{"formula": "Mn2RhB2", "sg": "#65", "xc": "DFT-PBEsol", "average volume per atom [Å3/atom]": 9.3}
{"formula": "AlGe2Sb", "sg": "#122", "case": "under biaxial strain of +0.8% in the (001) plane", "xc": "optB86b-vdW", "average volume per atom [Å3/atom]": 27.4}
{"formula": "Ti2CoIr3", "sg": "#166", "xc": "MS-PBEl", "average volume per atom [Å3/atom]": 14.6}
{"formula": "CsKPbF6", "sg": "P312", "xc": "r2SCAN+rVV10", "average volume per atom [Å3/atom]": 22.7}